DFT results

With r²SCAN, we obtain for a Zn atom (bonded to 4 O and 1 H; to 5 O without the defect; 1.93 Å from the defect) at an O vacancy holding one H (charge +1; as H on metal; the missing O was bonded to 2 In and 2 Zn; nearest metals Zn at 1.7 Å, Zn at 2.0 Å, In at 2.1 Å, In at 3.0 Å and In at 3.5 Å) in a-InGaZnO$_4$ (cooling rate 270 K/ps) (remark: such values missed their lab check; a learned potential made the glass) a zinc-67 quadrupolar coupling C_Q of 24.5 MHz and an EFG asymmetry parameter η of 0.22.